- methylated amorphous SiO2 (a model of SiOCH), with 2.8 Si-CH3 and 1.4 OH per nm², H2 adsorbed on a full inhibitor layer of CF3COOH (bound by CF3COOH + OH* → C2O2F3* + H2O; 0.7 per nm²), 1.45 nm² cell, gas at 10 Pa: transition-state theory on HSE06-D3(BJ)//r²SCAN+rVV10 (remark: r2SCAN+rVV10 missed its lab check on layers' densities and losses; one patch of a glass that a learned potential made; the slab may have a lower form) log10 θ_eq of the intact molecule at 250 °C, neglecting reactions -6.6